formula, case, theory, remark, result
AlEt3 adsorbed on amorphous Si3N4 with 4.3 NH2 and 4.3 NH per nm², "coverage 0.86 per nm², intact", HSE06-D3//r²SCAN+rVV10, "not checked against measurements; one small patch, and a learned potential made the glass; counts from the monomer, though the vapour can be largely dimers; the surface is metastable, as it has a lower form", adsorption energy E_ads (negative = exothermic) -1.94 eV
"W(NtBu)2(NMe2)2 adsorbed on fluorinated β-Ga2O3(010), with 2.9 terminal F and 8.7 bridging F per nm²", "coverage 0.49 per nm², intact", RPBE-D3//r²SCAN+rVV10, "not checked against measurements; the surface is metastable, as it has a lower form", adsorption energy E_ads (negative = exothermic) -2.39 eV
SiMe3F adsorbed on α-quartz SiO2(0001) with 9.7 geminal silanols per nm², "coverage 0.70 per nm², intact", RPBE-D3//r²SCAN+rVV10, the same calculation in r2SCAN+rVV10 missed its lab check, adsorption energy E_ads (negative = exothermic) -0.37 eV
MoCl5 adsorbed on Mo(110) already carrying 10.7 H adatoms per square nanometre, 1.12 nm² cell, rev-vdW-DF2, "this method missed its lab check on clean surfaces; the layer rearranges into a higher form than its reference, and a lower one may exist; an adsorbed state may be short-lived; it may split as it lands; a ligand has nearly left the adsorbed molecule", E_ads (negative if bound) -4.79 eV; shift in adsorption energy vs. the clean surface (positive if weaker) 1.54 eV
"CuCl on the CH3-modified CuAl2(001) slab (θ phase, aluminum termination, initial CH3 surface density 4.1 per nm²)", 1.46 nm² cell, rev-vdW-DF2, this method missed its lab check on clean surfaces; the surface itself rearranges; an adsorbed state may be short-lived; it may split as it lands, E_ads (negative if bound) -3.26 eV; shift in adsorption energy vs. the clean surface (positive if weaker) 0.07 eV
"BuPO3H2 adsorbed on hydroxylated monoclinic ZrO2(-111), with 4.5 bridging OH per nm²", "coverage 0.75 per nm², intact", r²SCAN+rVV10, "not checked against measurements; at best metastable, as a reacted form is lower in r2SCAN+rVV10", adsorption energy E_ads (negative = exothermic) -2.25 eV
CH3CHCH2 adsorbed on the Co (0001) facet, -, optB88-vdW//rev-vdW-DF2, the same calculation in rev-vdW-DF2 missed its lab check, E_ads (negative if bound) -1.06 eV; reaction energy of formation from gaseous CH4 and gaseous H2 1.74 eV
SiBr2 adsorbed on the Si-terminated (112) surface of tetragonal WSi2, -, rev-vdW-DF2, this method missed its lab check, "E_ads (negative if bound) -2.28 eV; formation energy E_f with respect to gaseous HBr, SiH4 and H2 -2.50 eV"
Si(OEt)4 adsorbed on bare InP(110), "coverage 0.68 per nm², intact", ωB97M-V//r²SCAN+rVV10, the same calculation in r2SCAN+rVV10 missed its lab check, adsorption energy E_ads (negative = exothermic) -1.66 eV
"MoO2Cl2 at the OH-terminated 4H-SiC(0001) surface, one OH per topmost Si", "coverage 1.02 per nm², intact", ωB97M-V//r²SCAN+rVV10, not checked against measurements; an idealized termination, adsorption energy E_ads (negative = exothermic) -0.45 eV
"aminated m-HfO2(001) (3.8 bridging NH2, 3.8 bridging OH per nm²) with adsorbed SiCl4", "coverage 0.95 per nm², intact", RPA@PBEsol//r²SCAN+rVV10, "not checked against measurements; the surface is metastable, as it has a lower form", adsorption energy E_ads (negative = exothermic) -1.05 eV
"SiMe3Cl adsorbed on bare CoSi2(111), ending in a Si-Co-Si trilayer", "coverage 0.91 per nm², intact", rev-vdW-DF2, not checked against measurements, adsorption energy E_ads (negative = exothermic) -0.40 eV